DFT results

Mo<sub>4</sub>SSe<sub>3</sub>Te<sub>4</sub> (Pm), -1.6% uniaxial strain along [010]; r2SCAN+rVV10; V/N 22.6 Å³/atom
AgCu<sub>2</sub>Al (R3m); DFT (r2SCAN); heat of formation -0.07 eV per atom
Na<sub>2</sub>V<sub>9</sub>O<sub>19</sub> (C2/m); PBE+U; max. atomic spin moment m<sub>s</sub> 1.130 μ_B
Pt<sub>3</sub>Fe (Pm-3m), on the lattice of Ni3Fe; DFT-PBEsol; density of states within about 0.2 eV of the Fermi energy 1.102 states/eV per atom; average Fermi velocity 3.894 10⁵ m/s; spin polarization around the Fermi energy -13.48 %; max. atomic spin moment m<sub>s</sub> 2.190 μ_B; vs measured: unstrained Pt3Fe (Cu3Au type, Pm-3m): ordered moment = 3.3 μB (for Fe, atomically ordered, neutron diffraction)
GaB<sub>4</sub>P<sub>5</sub> (Cm); PET-MAD-S 1.6 (machine-learned potential); V/N 13.1 Å³/atom
ScCrH<sub>2</sub> (Pmmm), +2% uniaxial strain along [001]; DFT-PBEsol; minimum optical phonon frequency ω<sub>min</sub> at the Γ point (imaginary modes negative) 165.2 1/cm
ZrVFe (Amm2); DFT-PBE; max. atomic spin moment m<sub>s</sub> 1.360 μ_B
Ti<sub>8</sub>Si<sub>5</sub>Ge<sub>3</sub> (P2/m), +2% uniaxial strain along [001]; DFT-PBEsol; lattice parameter a 4.296 Å; cell parameter along the b axis 3.588 Å; c 15.40 Å; mass density 5.201 g/cm^3; average nearest-neighbor distance 2.620 Å; shortest Si nearest-neighbour distance 2.588 Å
Y2RhZn (P4/mmm), +3% biaxial strain in the (001) plane, other dimensions held; DFT-PBE; minimum optical phonon frequency ω<sub>min</sub> at the Γ point (imaginary modes negative) 76.67 1/cm
InScZnO4 (R3m); SevenNet-l3i5 (machine-learned potential); heat of formation -2.18 eV per atom
Li<sub>2</sub>AuGa (F-43m); DFT (r2SCAN); minimum optical phonon frequency ω<sub>min</sub> at the Γ point (imaginary modes negative) 129.2 1/cm
NbTaC<sub>2</sub> (P4/mmm); DFT-PBEsol; Θ<sub>D</sub> (elastic) 640.2 K
LaZrCoAu (Amm2); PW91; V/N 21.5 Å³/atom
DyFeAs<sub>3</sub> (C2/m); DFT-PBE; heat of formation -0.48 eV per atom
ScTlS2 (P63/mmc), -2% biaxial strain in the (10-10) plane; DFT (LDA); V/N 21.0 Å³/atom
HZO (Pc), -0.8% biaxial strain in the (001) plane; GLLB-SC; calculated lowest direct bandgap 7.364 eV
Ir<sub>2</sub>Pd (I4/mmm), -1.6% biaxial strain in the (001) plane; DFT (LDA); density of states within about 0.2 eV of the Fermi energy 1.232 states/eV per atom; average Fermi velocity 4.163 10⁵ m/s
NbWMo<sub>2</sub>S<sub>8</sub> (P3m1), +1% biaxial strain in the (0001) plane; GFN1-xTB (tight binding); density of states within about 0.4 eV of the Fermi energy 0.239 states/eV per atom; strain energy 2.136 meV per atom; average of the two in-plane principal stresses (tension taken as positive) 1.852 GPa
Y2CoAl8 (P4/mmm); DFT-PBE; heat of formation -0.46 eV per atom
ZrTa (R-3m); MACE-MPA-0 (machine-learned potential); V/N 20.4 Å³/atom
LuRhCo (Imma), +3% biaxial strain in the (001) plane, other dimensions held; PET-OMat-S (machine-learned potential); strain energy 24.58 meV per atom; average of the two in-plane principal stresses (tension taken as positive) 7.725 GPa
SiIn (P6<sub>3</sub>mc); r2SCAN+D3(BJ); density of states within about 0.2 eV of the Fermi energy 0.421 states/eV per atom; average Fermi velocity 8.588 10⁵ m/s
Ga<sub>8</sub>SnGeO<sub>16</sub> (P-1), -2% biaxial strain in the (010) plane; PBEsol+D3 (remark: doubtful); hole conductivity effective mass (directional harmonic mean) 2.955 m_0
SnGeC<sub>14</sub> (P-4m2), +0.5% biaxial strain in the (001) plane; DFT-PBE; ε<sub>⊥</sub> (normal to the (001) plane) -0.239 %
VCo<sub>3</sub> (I4/mmm); MACE-MPA-0 (machine-learned potential); C44 135.3 GPa; VRH Poisson's ratio 0.294; isotropic aggregate V<sub>P</sub> 6.513 km/s; polycrystalline shear wave velocity 3.520 km/s; Θ<sub>D</sub> (elastic) 524.9 K
NaFeMo2O8 (C2/c); PBE+U; max. atomic spin moment m<sub>s</sub> 4.340 μ_B
Ba<sub>2</sub>BiTaO<sub>6</sub> (Pmm2); SCAN (remark: doubtful: it includes the strain energy of another functional's geometry); heat of formation -2.66 eV per atom
FeCoB<sub>2</sub> (P2<sub>1</sub>/m), +1% uniaxial strain along [100]; DFT (LDA); net magnetic moment μ 0.27 μB per atom
Ta<sub>3</sub>SnS<sub>6</sub> (P6<sub>3</sub>/mcm), -0.8% biaxial strain in the (11-20) plane; DFT-PBEsol; lattice parameter a 5.699 Å; c 14.38 Å; mass density 6.971 g/cm^3; average nearest-neighbor distance 2.488 Å; shortest Ta nearest-neighbour distance 2.451 Å; longest Ta–X distance (X = first-shell neighbor) 2.479 Å
In<sub>2</sub>GaAlS<sub>6</sub> (P-6m2); DFT-PBEsol; average electron effective mass 0.09 m_0
Ca2In2O5 (Ima2), on the lattice of Sr2In2O5; HSE06@PBE (remark: doubtful: the cells may differ in a second way, such as a distortion that only some of them made, so their differences needn't come from the stated change); calculated lowest direct bandgap 2.105 eV
zirconium diselenide (P-3m1); DFT (LDA); V/N 23.4 Å³/atom